Calculated properties

Task: estimate the HSEsol result for a sheet of BiSbSeTe2 (+4% biaxial strain in its plane) (remark: doubtful).
Answer: IP 6.0 eV

Q: What does PBEsol give for orthorhombic CrSb₂ [Pnn2] (uniaxially strained by -2.4% along [010])?
A: The lattice constant a is 6.008 Å, the b-axis length is 6.638 Å, the lattice parameter c is 3.258 Å, the ρ is 7.553 g/cc, the average nearest-neighbour interatomic distance is 2.645 Å and the minimum distance from Cr to its nearest neighbors is 2.645 Å.
As measured, unstrained CrSb2 (loellingite, Pnnm) has a density of 7.24 g/cm³.